We ran PBEsol on HSE06 geometries on Hf-site Sr adjacent to Hf-site W in ordered Hf0.5Zr0.5O2 in Pc (polar orthorhombic phase, Hf and Zr in alternate (001) planes, charge -2, spin 1, about C1 symmetry, nucleus: Zr with 7 O at 2.04 to 2.25 Å, 3.43 Å from the atom with the most spin) (remark: hardly checked against measurements for such a metal; the isotropic part lacks core polarization) and found that its b(⁹¹Zr) (axial hf coupling, A∥ = a + 2b) is 0.27 MHz.
When Y on Zr's site next to Y on Zr's site in monoclinic ZrO2 in P21/c (charge -1, spin 1/2, about C1 symmetry, nucleus: Zr with 7 O at 2.06 to 2.24 Å, 2.12 Å from the atom with the most spin) is calculated with DD-PBE0 on HSE06 geometries (remark: this charge is never the stable one; the isotropic part lacks core polarization), the b(⁹¹Zr) (axial hf coupling, A∥ = a + 2b) is 0.56 MHz.